Calculated properties

HSE06 hybrid DFT gives tetragonal Ti6Ga2C (space group P4/mmm, no. 123) a D(E) averaged from about 0.4 eV below to about 0.4 eV above E_F of 0.667 states/eV per atom. HSE06 hybrid DFT gives a neutral Ge vacancy defect in trigonal Cu2GeSe3 (space group P31m, no. 157) (36-atom host supercell, chemical potentials taken from the elemental phases) (remark: doubtful: it includes the strain energy of another functional's geometry) a ΔE_f of 0.56 eV. HSE06 hybrid DFT gives the (0 0 1) surface of triclinic Hf2Zr2C3 (space group P-1, no. 2) (slab thickness = 11.2 Å) an E_vac − E_F of 3.17 eV. BLYP predicts that a neutral Nb vacancy (site 3 of 3) in ZrNb5N6 (space group P-6m2) (48-atom cell) has a D(E) averaged from about 0.4 eV below to about 0.4 eV above E_F of 0.303 states/eV per atom. r²SCAN+SOC predicts that the (11-20) surface of rhombohedral Mo2AlC (space group R3m, no. 160) (slab thickness = 4.5 Å) has a D(E) averaged from about 0.2 eV below to about 0.2 eV above E_F of 0.662 states/eV per atom. GGA-PBEsol predicts that a substitutional Zn impurity at the Mg site in tetragonal MgScCo4B4 (space group P4/mmm, no. 123) (on 1 of 4 sublattice sites) has a D(E) averaged from about 0.4 eV below to about 0.4 eV above E_F of 0.414 states/eV per atom. GGA-PBEsol gives orthorhombic GaAlIn4P3Sb3 (space group Pmm2, no. 25) a V/N of 27.7 Å³/atom. BEEF-vdW predicts that a thin film exposing the (110) face of Zr4FeAg (ca. 9 Å thick) has a D(E) averaged from about 0.2 eV below to about 0.2 eV above E_F of 1.022 states/eV per atom.